DFT results

BaBi2Ca6O6Si (#63) was studied in r2SCAN, where its crystallographic density Dx equals 4.61 g/cm^3, its E_compound − E_competing phases equals 25 meV/atom and its E_coh equals 5.15 eV atom⁻¹.
Within r2SCAN, HfO12P3V (#148) is found to have a crystallographic density Dx of 3.67 g/cm^3, an E_compound − E_competing phases of 32 meV/atom and an E_coh of 5.92 eV atom⁻¹.